According to DFT-PBE, the (001) surface plane of La2Sb (I4/mmm) has a surface energy of 0.58 J/m2.

At the DFT-r2SCAN level, MgCu2-type Fe2Y shows a volume of 16.6 Å³/atom.

At the DFT-r2SCAN level, RuK2SbO6 (P4/mmm) shows a net magnetic moment of 0.00 μB/atom.

According to DFT-r2SCAN, Ba2ZnGe3 (P6/mmm) has a net magnetic moment of 0.00 μB/atom.

According to DFT-HSE06, Lu2SrO2F4 (P-3m1) has a calculated band gap of 6.42 eV.

At the r2SCAN+rVV10 level, AgH4BO4 (C2) shows a volume of 8.0 Å³/atom.

At the DFT-r2SCAN level, In6Ni3La (Pmmn) shows a formation energy of -0.37 eV/atom.

At the DFT-HSE06 level, GeTe (Pnma) shows a calculated least direct gap of 0.84 eV.

At the DFT-PBE level, Ir4YB4 (P42/n) shows a volume of 12.9 Å³/atom.

At the DFT-r2SCAN level, PdNiScSi3 (I4/mmm) shows a calculated band gap of 0.00 eV.

At the r2SCAN+rVV10 level, Mg2CrPSe (P4/nmm) shows a largest atomic moment of 3.11 μB, a magnetisation of 0.00 T and a lead of parallel spins over the best other order of -334 meV per magnetic atom.

At the DFT-r2SCAN level, NaBC5 (Pm) shows a volume of 10.9 Å³/atom.